Calculated properties

Within r²SCAN+rVV10, the reaction [C4H9S]* + Al(iBu)3 → iBu* + [C4H9S]Al(iBu)2 (Al(iBu)3 = triisobutylaluminium) at a full inhibitor layer of butanethiol (bound by BuSH → C4H9S* + ½ H2; 5.7 per nm²), less one molecule per cell, on Ru (0001), bare (cell footprint 1.57 nm²) (remark: an inhibitor lifts off the surface, over an unknown barrier; an unconfirmed saddle) is found to have an Al–S distance between the reacting atoms in the transition state of 2.25 Å, an Al–C distance between the reacting atoms in the transition state of 2.53 Å and a C–Ru distance between the reacting atoms in the transition state of 2.47 Å.

Within r²SCAN+rVV10, the reaction [C4H9S]* + AlH3(NMe3) → [C4H9S]AlH3* + NMe3 (AlH3(NMe3) = trihydrido(trimethylamine)aluminium) at a full inhibitor layer of butanethiol (bound by BuSH → C4H9S* + ½ H2; 6.1 per nm²) on Cu (111), bare (cell footprint 1.48 nm²) is found to have an Al–S distance between the reacting atoms in the transition state of 2.64 Å and an Al–N distance between the reacting atoms in the transition state of 2.73 Å.